crystal & symmetry & system & functional & remark & result \\
\hline
reaction Ta((CH3)3CN)(N(CH3)2)3* + H* → Ta((CH3)3CN)(N(CH3)2)2* + HN(CH3)2* on Al-terminated Al3Ta(110) & - & - & optB88-vdW//rev-vdW-DF2 & the same calculation in rev-vdW-DF2 missed its lab check & E$_{act}$ vs. separately adsorbed reactants 1.23 eV \\
bare Ru(0001) & - & reaction Hhfac → hfac* + H* (by O-H scission; Hhfac = hexafluoroacetylacetone (enol)), 1.01 nm² cell & optB88-vdW//r²SCAN+rVV10 & r2SCAN+rVV10 missed its lab check on barriers & reaction barrier from the adsorbed state 0.79 eV; E$_{TS}$ relative to the separated reactants -1.43 eV \\
SiH$_2$Cl* → SiH$_2$* + Cl* step on the Si-terminated RhSi(011) slab (MnP prototype, axes b < a < c) & - & - & r²SCAN+rVV10//rev-vdW-DF2 & the same calculation in rev-vdW-DF2 missed its lab check & activation energy (E$_a$) relative to the adsorbed reactant state 0.12 eV \\
the aqueous conversion of [Si(C3H2O4)(OH)3]⁻ (trigonal bipyramidal, singlet, ligand bound by 2 carboxyl O) to [Si(C3H2O4)(OH)3]⁻ (tetrahedral, singlet, ligand bound by 1 carboxyl O) & - & ligand, in any protonation state: malonate & r²SCAN-D4/SMD//B3LYP-D4 with no outer waters & not checked against measurements & Gibbs energy change under standard-state conditions at 25 °C 0.9 kJ mol⁻¹ \\
In3AlAs4 & P-43m & interstitial Cr, an ordered alloy, with the pure elements as reservoirs & rev-vdW-DF2 with HSE06 band edges & a lower state may be missing; not checked against measurements & defect formation energy E^f for a mid-gap Fermi level 1.68 eV; equilibrium charge state for a mid-gap Fermi level 1 e \\
polar orthorhombic (Pca21) HfO2 with Gd on 6.25% of the cation sites, Sc on 6.25% of the cation sites and compensating vacancies on 3.12% of the O sites & - & stress-free, one quasi-random Hf28Gd2Sc2O62 cell, uniform polarization reversal with the polar and spacer layers swapping roles & r2SCAN meta-GGA & not checked against measurements & ferroelectric switching barrier 47.7 meV per formula unit; total energy change on polarization reversal with the dopant configuration frozen 15.8 meV per formula unit; spontaneous polarization P$_s$ (half the switched charge along c) 43.6 μC/cm² \\
amorphous phase of In-Ga-Zn-O with 1:3:2 cation stoichiometry & - & Ga atom (bonded to 5 O; 3.33 Å from the defect) at interstitial H (charge -1; as H on metal; nearest metals Ga at 1.6 Å, Zn at 1.8 Å, Ga at 3.0 Å, Ga at 3.3 Å and Zn at 3.4 Å) & HSE06 on r²SCAN geometries & such values missed their lab check; a learned potential made the glass; usually not the lowest form at this charge & ⁷¹Ga quadrupolar coupling constant C_Q -13.6 MHz \\
tetragonal BaGa$_4$ & I4/mmm, tetragonal & geometry optimized at the r²SCAN level & r²SCAN + Boltzmann transport with a constant mean free path & this method missed its lab check; the mean Hall coefficient's sign depends on the scattering that is assumed; the bands' parts of the mean Hall coefficient nearly cancel, so unequal scattering could change even its sign & ordinary R$_H$ at 295 K (H ∥ a, low-field limit, negative if electron-like) -0.351 ×10⁻¹⁰ m³/C; low-field ordinary Hall coefficient R$_H$ at 295 K for B ∥ c -4.05 ×10⁻¹⁰ m³/C; ordinary R$_H$ at 295 K (low-field limit, directional average, negative if electron-like) -1.58 ×10⁻¹⁰ m³/C \\
CC(O)O* → CO$_2$* + C* on Ir(211) & - & - & harmonic transition-state theory on RPBE//rev-vdW-DF2 & - & 200 °C forward rate constant, log10(k/s⁻¹) 4.6; 300 °C forward rate constant, log10(k/s⁻¹) 6.3; 400 °C forward rate constant, log10(k/s⁻¹) 7.5; log10 k$_b$ (s⁻¹ per site, unit coverages) at 300 °C 2.7 \\
a-Si$_3$N$_4$ with 4.3 NH$_2$/nm² and 4.3 NH/nm² & - & (cyclopentadienyl)tris(dimethylamido)hafnium adsorbed on a full inhibitor layer of acetic acid (bound by AcOH + NH2* → C2H3O2* + NH3; 4.3 per nm²), less one molecule per cell,, supercell area of 1.16 nm² & transition-state theory on r²SCAN+rVV10 & not checked against measurements; one patch of a glass that a learned potential made; the slab has a lower form; with estimated vibrations & Arrhenius activation energy E$_a$,des for desorption of the intact molecule, T = 250 °C 0.82 eV; log10 of the desorption prefactor of the molecularly adsorbed species in s⁻¹ at 250 °C 19.1; common logarithm of k$_{des}$ in s⁻¹ for the molecularly adsorbed species leaving intact at 150 °C 9.3; common logarithm of k$_{des}$ in s⁻¹ for the molecularly adsorbed species leaving intact at 250 °C 11.2; common logarithm of k$_{des}$ in s⁻¹ for the molecularly adsorbed species leaving intact at 350 °C 12.4 \\
amorphous phase of In-Ga-Zn-O with 3:1:1 cation stoichiometry & - & O atom (bonded to 4 In and 1 Ga; to 3 In and 1 Ga without the defect; 3.44 Å from the defect) at interstitial H (charge +1; as a hydroxyl; nearest metals In at 2.5 Å, Zn at 2.6 Å, In at 2.8 Å, In at 2.8 Å and Zn at 2.8 Å) & r2SCAN meta-GGA & such values missed their lab check; a learned potential made the glass; includes a lasting rearrangement of the glass & ¹⁷O NMR quadrupolar coupling parameter C_Q -2.79 MHz; asymmetry η$_Q$ of the quadrupole coupling tensor 0.75 \\
4H-SiC(0001), with one OH on each top Si atom & - & reaction O-H* + MoCl5 → O-MoCl4* + HCl, 0.98 nm² cell, gas at 10 Pa & transition-state theory on r²SCAN+rVV10 & this method missed its lab check on sticking probabilities; a higher saddle may lie on the way; on the hexagonally stacked one of this polytype's two terraces & log10 of the net rate per site in s⁻¹ at 150 °C, ignoring competing reactions -4.7; log10 of the net rate per site in s⁻¹ at 250 °C, ignoring competing reactions -4.3; log10 of the net rate per site in s⁻¹ at 350 °C, ignoring competing reactions -4.0; log10 of the net rate per site in s⁻¹ at 450 °C, ignoring competing reactions -3.7 \\
Al3V & I4/mmm & antisite disorder, D022 structure, long-range order parameter 0.75, where 1 is ordered and 0 random & LDA on PBEsol geometries & run without spin, though such a defect may be magnetic & electronic density of states at the Fermi energy, N(E$_F$) 0.49 states/(eV atom); E − E$_{perfect}$ per atom 0.115 eV/atom \\
amorphous phase of In-Ga-Zn-O with 3:1:2 cation stoichiometry & - & O atom (bonded to 1 In, 2 Ga and 1 Zn; 3.76 Å from the defect) at interstitial H (charge +1; as a hydroxyl; nearest metals In at 2.6 Å, In at 2.7 Å, Ga at 2.9 Å, In at 3.0 Å and Ga at 3.1 Å) & r2SCAN meta-GGA & such values missed their lab check; a learned potential made the glass; the sign means little, as η is near 1 & ¹⁷O NMR quadrupolar coupling parameter C_Q -3.16 MHz; asymmetry η$_Q$ of the quadrupole coupling tensor 0.95 \\
amorphous MoO3 with 4.1 OH per nm² (a model of molybdenum's native oxide) & - & H2O adsorbed on a full inhibitor layer of acetylacetone (enol) (bound by Hacac + OH* → C5H7O2* + H2O; 4.1 per nm²), 1.46 nm² cell & rev-vdW-DF2//r²SCAN+rVV10 & r2SCAN+rVV10 missed its lab check on layers' densities and losses; includes a rearrangement of the surface; one patch of a glass that a learned potential made; the inhibitor has turned some surface atoms into loose molecules, and may etch & ΔE$_{ads}$ for the molecularly adsorbed state (negative = stable) -0.89 eV \\
bare Mo(110) & - & reaction Ru(tmm)(CO)3 → Ru(tmm)(CO)2* + CO* (Ru(tmm)(CO)3 = tricarbonyl(trimethylenemethane)ruthenium) at a full inhibitor layer of butylphosphonic acid (bound by BuPO3H2 → PC4H10O3* + ½ H2; 5.9 per nm²), less one molecule per cell,, 1.54 nm² cell & optB88-vdW//r²SCAN+rVV10 & not checked against measurements; a structure isn't fully relaxed; from a constrained structure, not a true saddle; the inhibitors move aside, over an unknown barrier; the reference layer relaxed to a lower form & E$_{TS}$ relative to the separated reactants 6.63 eV; reaction barrier from the adsorbed state 7.18 eV; change in transition-state energy due to the inhibitor (inhibited − uninhibited, most favorable site on each) 11.13 eV \\
the aqueous cleavage of the Si-Si bond of Si(SiH3)(OH)2-SiH3 (a cluster model of silicon) by water & - & 3 further explicit waters, in pure water, direct path with no adduct & ωB97M-V/SMD//B3LYP-D4 & this method missed its lab check & reactant-complex free energy at 25 °C, referenced to the free reactants 10.6 kJ mol⁻¹; free-energy barrier from the infinitely separated reactants to the first TS at 25 °C (Si–O bond formation, Si–Si bond rupture and H transfer) 86.9 kJ mol⁻¹; ΔG of the intermediate vs. separated reactants (bond broken, new group bound to the center, 25 °C) 72.7 kJ mol⁻¹; Gibbs free energy change from the isolated reactants to the second transition state (hydrogen transfer) at 25 °C 73.2 kJ mol⁻¹; relative free energy of the product complex (PC) at 25 °C, with the sum of the isolated reactants set to zero -100.4 kJ mol⁻¹ \\
TaBr$_5$ + HCOOH → Ta(HCOO)Br$_4$ + HBr (gas-phase protonolysis) & - & - & ωB97M-V//ωB97X-D3(BJ) & - & Eckart κ(T) for the highest transition state at T = 100 °C 1; Eckart κ(T) for the highest transition state at T = 200 °C 1; Eckart κ(T) for the highest transition state at T = 300 °C 1; Eckart κ(T) for the highest transition state at T = 400 °C 1 \\
antipolar orthorhombic ZrO$_2$ (space group Pbca) with substitutional tin at 6.25% of cation sites and charge-uncompensated vacancies at 3.12% of O sites & - & cell and ions relaxed to zero stress, single Zr$_{30}$Sn$_2$O$_{62}$ SQS cell & r²SCAN+rVV10 & not checked against measurements & smallest pseudocubic lattice constant 5.011 Å; intermediate pseudocubic lattice constant 5.107 Å; longest pseudocubic lattice parameter 5.266 Å \\
Si dangling bond with mixed Ge/O/Si backbonding near the interface of a HfO$_2$/SiO$_2$ stack on Si$_{0.75}$Ge$_{0.25}$(001) pseudomorphic to Si & - & 0.6 Å into the Si0.75Ge0.25 from interface 1, the upper (001) face of Si0.75Ge0.25 against SiO2, total charge 0, reaction: Si-H + NH3 → Si-NH2 + H2 & HISS & one path at one site in one model; an end point may not be fully relaxed; more than one step, with one saddle converged; not checked against measurements & transition-state energy E$_{TS}$ referenced to the isolated neutral passivated dangling bond and NH$_3$(g) 2.17 eV \\
Al(EtCp)(CH3)2 adsorbed on Al/Ir-terminated IrAl(110) & - & - & rev-vdW-DF2 & - & closest Al(ads)–Ir(surf) contact 2.48 Å; shortest aluminum-aluminum bond from adsorbate to surface 2.59 Å; closest C(ads)–Ir(surf) contact 2.21 Å; closest C(ads)–Al(surf) contact 2.29 Å; maximum Al-C bond length within the adsorbate 2.38 Å; longest carbon-carbon bond length in the adsorbate 1.53 Å \\
tetragonal P42/nmc phase of Hf$_{0.5}$Zr$_{0.5}$O$_2$ with La (6.25% of cation sites) and Al (6.25% of cation sites), charge-balanced by vacancies on 3.12% of the O sublattice & - & cell and ions relaxed to zero stress, single Hf$_{14}$Zr$_{14}$La$_2$Al$_2$O$_{62}$ SQS cell & r²SCAN+rVV10 & not checked against measurements; the tetragonal cell is distorted, and is tetragonal only on average & ε$_∞$ (mean) 4.76 \\
amorphous SiO$_2$ with a surface OH density of 4.1 nm⁻² & - & band of the antisymmetric C-H stretch of CH2 bonded to two C (mixed with the antisymmetric C-H stretch of CH2 bonded to C and Si; one mode per cell) at the reacting site after the step O-H* + Si(nPr)Cl3 → O-Si(nPr)Cl2* + HCl, simulation cell of 1.5 nm² & r²SCAN+rVV10 & such values missed their lab check in r2SCAN+rVV10; one small patch, and a learned potential made the glass; the product may have lower forms & harmonic frequency 3035 cm^-1; anharmonic wavenumber ν̃_anh (Morse approximation) 2904 cm^-1; vibrational wavenumber in the harmonic approximation with hydrogen exchanged for deuterium 2249 cm^-1 \\
reaction of RhCl* with H* forming Rh* and HCl* on Rh(111) & - & - & harmonic transition-state theory on rev-vdW-DF2 & this method missed its lab check on barriers; only an estimate, as no saddle converged & base-10 logarithm of the per-site forward rate constant in s⁻¹ at 200 °C and unit coverages -2.7; base-10 logarithm of the per-site forward rate constant in s⁻¹ at 300 °C and unit coverages 0.2; base-10 logarithm of the per-site forward rate constant in s⁻¹ at 400 °C and unit coverages 2.3; log10 k$_b$ (s⁻¹ per site, unit coverages) at 300 °C 11.8 \\
a-InGaZnO$_4$ (6.9 OH/nm²) & - & C atom (in C11H24N3Zr; bonded to H, 2 C and Zr; one of 5 alike) of reacted ZrCp(NMe2)3 (turned into C11H24N3Zr (with H from the slab, on Ga and O)), θ = 0.86 nm⁻² & PBEsol ΔSCF on r²SCAN+rVV10 geometries & its lab check passed, but had no case like this; one small patch, and a learned potential made the glass; the surface is metastable, as it has a lower form; other products may be lower & C 1s binding energy (referenced to the vacuum level of the adsorbate-free surface, calibrated to one measured line) 289.80 eV \\
the first intermediate in the aqueous cleavage of the Si-O bond of SiF3-OPO(OH)2 (a cluster model of phosphosilicate glass) by HF2⁻ & - & 3 further explicit waters, etchant at 1 mol/L, associative path; at this point: adduct & ωB97M-V/SMD//B3LYP-D4 & - & WBI of the Si–O bond to the leaving group 0.66; IAO net charge q(Si) of the central atom 2.05 e; partial charge on the leaving oxygen from intrinsic atomic orbital analysis -0.99 e \\
gallium zinc oxide (amorphous, 5 Ga per 1 Zn) & - & O atom (bonded to 3 Ga at 1.84 to 2.02 Å), defect-free, melt-quenched sample 2 & HSE06 on r²SCAN geometries & such values missed their lab check; a learned potential made the glass & ¹⁷O NMR quadrupolar coupling parameter C_Q 5.91 MHz \\
wurtzite ZnO & - & S–vacancy defect pair (SO–VZn), charge 0, atom: O with 1 S at 1.76 Å and 3 Zn at 2.07 to 2.18 Å, 1.7 Å from the defect & r2SCAN meta-GGA & - & ground-state q$_{Bader}$(O) -1.12 e; defect-induced change in the Bader charge on oxygen 0.15 e \\
borophosphosilicate glass (BPSG) with 3 B and 2 P atoms per 14 Si atoms (Si$_{28}$B$_6$P$_4$O$_{75}$ cell) & - & reaction Si-O + NH3 → Si-NH2 + H-O of one molecule with one Si-O bond, at one 1.63 Å bond selected for a low transition-state energy, attacked Si coordinated by 4 O, leaving O by 1 P and 1 Si, Si–O–P angle 151° & r²SCAN+rVV10 & the glass is a bond-switching model & change in zero-point energy on forming the prereaction complex from the gas-phase molecule and the empty glass 0.14 eV; ΔZPE of reaction (vs. free molecule + bare glass) 0.06 eV \\
aqueous cleavage of the Si-O bond of Si(OH)3-OCH3 (a cluster model of deposited SiO2) by F⁻ & - & extra explicit waters: 3, etchant: 1 M, mechanism: associative & r²SCAN-D4/SMD//B3LYP-D4 & this method missed its lab check & reactant-complex free energy at 25 °C, referenced to the free reactants 1.0 kJ mol⁻¹; Gibbs free energy change at 25 °C from the separated reactants to transition state 1 (Si-F bond-forming step) 35.3 kJ mol⁻¹; ΔG(INT) vs. separated reactants (adduct, 25 °C) 22.3 kJ mol⁻¹; ΔG$_{TS2}$ (Si-O breaking + 2 H transfers, T = 25 °C, relative to the free reactants) 58.3 kJ mol⁻¹; relative free energy of the product complex (PC) at 25 °C, with the sum of the isolated reactants set to zero 12.2 kJ mol⁻¹ \\
hydrogen ad-atom on a free-standing SnO sheet one layer thick & - & - & HSE06 hybrid DFT & one charge is never the lowest in HSE06 (negative U); such values missed their lab check & charge-state transition level (0/+) referenced to the VBM 2.35 eV; charge-state transition level (0/+) under the CBM 1.64 eV; defect level ε(+1/0) with respect to the vacuum level -3.75 eV; charge-state transition level (−/0) referenced to the VBM 1.94 eV; charge-state transition level (−/0) under the CBM 2.05 eV; defect level ε(0/-1) with respect to the vacuum level -4.16 eV \\
HfO2 & Pca21 & interstitial Ta, with the pure elements as reservoirs & HSE06 hybrid DFT & a lower state may be missing; a hybrid suits this metal reservoir poorly; not checked against measurements & ΔE$_f$(q = -1) with the Fermi energy at the VBM 13.12 eV \\